Simulation summary

Q: What does PBE0-D3(BJ)/SMD//B3LYP-D4 give for the aqueous cleavage of the Al-N bond of [Al(OH)3-NH2]⁻ (a cluster model of AlN in an alkali) by water (hydrolysis in pure water, 3 additional explicit water molecules) (remark: this method missed its lab check; includes the metal's uptake of water; the metal may hold too few waters)?
A: The Gibbs free energy of association of the separated reactants into the reactant complex at 25 °C is -50.2 kJ/mol, the transition-state Gibbs energy with respect to the separated reactants (Al–N scission, 25 °C) is -44.9 kJ/mol and the product-complex free energy at 25 °C, referenced to the free reactants is -69.7 kJ/mol.

Q: What does ωB97M-V//ωB97X-D3(BJ) give for the gas-phase electron-impact dissociative ionization e + RuF2(CO) → RuF(CO)⁺ + F + 2e (remark: not checked against measurements; a ground state's spin is unsure)?
A: The thermochemical onset at 0 K is 12.86 eV.

Task: estimate the RPBE//rev-vdW-DF2 result for the elementary step N$_2$H$_4$* → NH$_2$NH* + H* on O-covered Ru(0001) with 11.8 preadsorbed O atoms per nm² (simulation cell of 1.02 nm² in the surface plane) (remark: any barrier to entering the layer is left out).
Answer: E$_{TS}$ − E(gas-phase reactant) 1.00 eV

Q: What does r²SCAN+rVV10 give for wurtzite-type ZnO with magnesium substituted on 16.7% of the cation sites ((0001) film, -1% biaxial strain, one Zn$_{40}$Mg$_8$O$_{48}$ SQS, lowest-barrier unconstrained switching path found, 48 f.u.)?
A: The saddle-point volume per cation site is 23.66 Å3, the transition-state c/a ratio is 1.669 and the calculated VBM–CBM gap (at the transition state) is 1.6 eV.

Q: What does transition-state theory on rev-vdW-DF2//r²SCAN+rVV10 give for the reaction N-H* + MoO2Cl2 → N-MoO2Cl* + HCl at a full inhibitor layer of 1,2,4-triazole (bound by triazole + NH2* → C2H2N3* + NH3; 3.4 per nm²) on NH$_2$/NH-terminated amorphous Si$_3$N$_4$ (4.3 NH$_2$/nm², 4.3 NH/nm²) (at a gas pressure of 10 Pa, in a 1.16 nm² simulation cell) (remark: not checked against measurements; its edge-sharing tetrahedra may be unusually reactive; one patch of a glass that a learned potential made; the slab has a lower form; with estimated vibrations)?
A: The k$_B$ T² d ln k/dT for the reaction from the adsorbed state at 400 °C is 1.69 eV, the log10 k$_{fwd}$ (k$_{fwd}$ in s⁻¹, adsorbed reactant) at 400 °C is 0.5 and the log10 of the probability of reaction per gas-surface collision at 400 °C is -9.1.

Q: What does LAK on r²SCAN geometries give for an O atom (bonded to 1 In and 2 Ga; 3.54 Å from the defect) at an O vacancy (charge +2; the missing O was bonded to 2 Ga and 1 Zn; nearest metals Ga at 1.8 Å, Ga at 2.0 Å, Zn at 2.3 Å, Zn at 3.0 Å and Zn at 3.7 Å) in a-InGaZnO$_4$ (low density, 5.24 g/cc) (remark: such values missed their lab check; a learned potential made the glass; includes a lasting rearrangement of the glass)?
A: The nuclear quadrupole coupling constant C_Q of ¹⁷O is 5.08 MHz.

Task: estimate the HSE06 on r²SCAN+rVV10 geometries result for rocksalt-structured GaN with 4.17% of its cation sites taken by Mg and 2.08% by Nb (zero external stress, random alloy modelled by one Ga$_{45}$Mg$_2$NbN$_{48}$ SQS) (remark: this method missed its lab check).
Answer: calculated VBM–CBM gap (counting any defect levels) 1.9 eV

Task: estimate the r²SCAN+rVV10 result for the reaction InH* + F* + H2(g) → InH2* + HF(g) at a top In atom (originally bonded to 3 O and 3 F) on fluorine-terminated bixbyite-type In$_2$O$_3$(111) with a F surface density of 3.4 nm⁻² (lateral cell area of 1.78 nm²) (remark: not checked against measurements; a state may be metastable).
Answer: ligand uptake energy (negative = exothermic) 1.67 eV